{"formula": "orthorhombic intermetallic MnFe3Co2Ni2", "sg": "C222, orthorhombic", "xc": "TASK", "density of electronic states g(E) within roughly 0.4 eV on either side of the Fermi level [states/eV per atom]": 0.682, "spin polarisation in the vicinity of the Fermi level [%]": -65.02, "max. atomic spin moment m_s [Bohr magnetons]": 3.589}